Q: What does r2SCAN+rVV10 give for Si(OEt)4 adsorbed on chlorinated rutile TiO2(110), with 2.6 terminal Cl and 2.6 bridging Cl per nm² (coverage 0.87 per nm², intact) (remark: not checked against measurements; depends on the slab's thickness)?
A: The adsorption energy, defined as E(adsorbate/surface) − E(surface) − E(free adsorbate) is -1.05 eV.

Task: estimate the HSE06 result for a Ga antisite on the As site neighboring a Ga antisite on the As site in zincblende GaAs (charge 0, spin 1, about Cs symmetry, nucleus: Ga with 3 As at 2.44 to 2.45 Å and 1 Ga at 2.57 Å, 2.57 Å from the atom with the most spin, mean of 2 alike) (remark: the ground state is unsure; the isotropic part lacks core polarization).
Answer: ⁶⁹Ga A-tensor eigenvalue of least magnitude 128 MHz, ⁶⁹Ga A-tensor eigenvalue of intermediate magnitude 129 MHz and ⁶⁹Ga principal hyperfine coupling constant (largest in magnitude) 233 MHz